orthorhombic B5N2As3 (Imm2), under 16 GPa / PET-OMat-S (machine-learned potential) / average volume per atom 9.6 A^3/atom
ordered MoSe0.5S1.5, isolated sheet, both in-plane lattice constants changed by +1.6% / PW91 / theoretical Eg^dir 1.437 eV
orthorhombic AuAg2Bi2 (Cmce), +2.4% (100) biaxial strain / r2SCAN meta-GGA (remark: doubtful) / density of states within about 0.2 eV of the Fermi energy 0.405 states/eV per atom
trigonal WSnTe4 (P3m1) / DFT-LDA / density of states within about 0.2 eV of the Fermi energy 0.526 states/eV per atom
hexagonal ordered TiTe0.25Se0.75 (P-6m2) / PBE+U / theoretical electronic band gap 0.00 eV
monoclinic Co3NiSi8 (C2/m), -1.5% (100) biaxial strain / DFT (PBEsol) / average volume per atom 12.3 A^3/atom
orthorhombic ScPb2NbO6 (Pmm2), uniaxial ε_[010] = +1.5%, ε⊥ = 0 / DFT (PBEsol) / strain energy Es 1.983 meV per atom / uniaxial stress σ (positive in tension) 3.243 GPa
orthorhombic CoPtF4 (Cmmm) / DFT (PBE) (remark: doubtful: the run may have ended in a false, metastable or unconverged electronic or spin state) / largest atomic spin magnetic moment 2.499 μB